Calculated properties

When an In atom (with a share of the trapped electrons; neighbours O at 2.14, 2.28, 2.29, 2.37 and 2.50 Å; nearest metal Zn at 2.75 Å; 2.65 Å from the defect) at interstitial H (charge -1; as a hydroxyl; nearest metals Zn at 2.4 Å, Ga at 2.4 Å, Ga at 2.5 Å, In at 2.7 Å and Zn at 2.7 Å) in InGaZnO4 (amorphous, quench rate = 270 K/ps) is calculated with LAK ΔSCF on r²SCAN geometries (remark: not checked against measurements; a learned potential made the glass; the structure isn't a minimum in HSE06; it may ionize in a larger cell; metals trap two of the electrons, and in HSE06 such forms are almost never as stable as charge +1; without the cell's charged background, about 0.2 eV higher per unit of positive charge), the ΔEB(In 3d) with respect to the pristine-film In average is -0.85 eV.